First-principles data

Task: estimate the HISS result for Ge on Hf's site near the interface of monoclinic HfO2(001) on amorphous SiO2 (0.5 Å into the monoclinic HfO2 layer from interface 2, 7-fold coordinated by O) (remark: one site in one model; a metastable level in HSE06; includes a wider rearrangement of the stack; the same calculation in HSE06 missed its lab check).
Answer: E(+1/0) − E_v, m-HfO2 1.10 eV